DFT results

Formula  Space group  Case  Functional  Remark  Result  measured
MoSi2-type OsAl2  -  -  DFT (PBEsol)  -  atomic volume 13.8 Å³/atom  -
LaNiSn  P63/mmc, no. 194  -  DFT (PBEsol)  -  atomic volume 22.9 Å³/atom  -
Ba2SbZnN  P4/mmm  -  optB88-vdW  -  atomic volume 29.0 Å³/atom  -
AuSnSb  F-43m, no. 216  -  DFT (PBEsol)  -  C44 9.41 GPa; Voigt-Reuss-Hill Poisson ratio ν_VRH 0.411; longitudinal wave speed cL in a polycrystal 3.216 km s⁻¹; polycrystalline transverse sound velocity 1.252 km s⁻¹; Debye temperature from elastic constants 143.8 K  -
InGa2N3  P3m1, no. 156  -  SevenNet-l3i5 (machine-learned potential)  -  lowest zone-center optical phonon frequency (negative if imaginary) 54.70 cm-1  -
ZrRh2Li  P4/mmm, no. 123  -  vdW-DF-cx  -  atomic volume 14.8 Å³/atom  -
SrMgPCl  P3m1, no. 156  -  DFT-LDA  -  E_form -1.56 eV per atom  -
In2GaN3  P-3m1  at 20 GPa  GLLB-SC  -  calculated bandgap energy 1.94 eV  -
Ba2Y2AgAuSe2Te4  Amm2, no. 38  -  r2SCAN+D3(BJ)-ATM  -  CBM effective mass 0.57 m0  -
B3 BeSe  -  (110) biaxial strain, ε = +1.6%  DD-RSH-CAM  -  calculated direct band gap 5.471 eV  unstrained BeSe (zincblende, F-43m): smallest direct gap 5.5 eV (direct gap at zone centre)
Mn3PtAs  P-4m2, no. 115  -  DFT (PBEsol)  doubtful  highest spin magnetic moment among all atomic sites 3.281 μ_B  -
ZrCuAl  P63/mmc, no. 194  -  MACE-MPA-0 (machine-learned potential)  -  bulk modulus B0 105 GPa  -